With r2SCAN+SOC, we obtain for holes in Ti2InC (space group P63/mmc) (remark: The undoped crystal's own electrons and holes change the coefficient by 10 μV/K or more up to 10²¹ per cm³ at 300 K, up to 10²¹ at 600 K and up to 10²¹ at 900 K, and the second set's often at heavier doping and lower temperature too. Those values hang on the overlap, and on giving electrons and holes the same relaxation time. r2SCAN can close a real gap. HSE06 gives these bands no gap) a (PF/τ)_max (300 K) of 1.4 ×10¹⁰ W/(m K² s), a (PF/τ)_max (600 K) of 5.2 ×10¹⁰ W/(m K² s) and a (PF/τ)_max (900 K) of 12 ×10¹⁰ W/(m K² s).
With HSE06+SOC, we obtain for holes in AgGe2BO6 (space group C2/c) (remark: The holes are so heavy that they may hop rather than move in bands, which the calculation assumes) a (PF/τ)_max (300 K) of 6.1 ×10¹⁰ W/(m K² s), a (PF/τ)_max (600 K) of 5.7 ×10¹⁰ W/(m K² s) and a (PF/τ)_max (900 K) of 5.0 ×10¹⁰ W/(m K² s).
Calculations on electrons as charge carriers in InGeO₃ (space group P3̄1m) with r2SCAN+SOC yield a (PF/τ)_max (300 K) of 2.1 ×10¹⁰ W/(m K² s), a (PF/τ)_max (600 K) of 5.9 ×10¹⁰ W/(m K² s) and a (PF/τ)_max (900 K) of 11 ×10¹⁰ W/(m K² s).
Calculations on holes in the valence band of ordered Cd₀.₅Zn₀.₅S (space group Pmc2₁) with HSE06+SOC yield a (PF/τ)_max (300 K) of 9.6 ×10¹⁰ W/(m K² s), a (PF/τ)_max (600 K) of 30 ×10¹⁰ W/(m K² s) and a (PF/τ)_max (900 K) of 53 ×10¹⁰ W/(m K² s).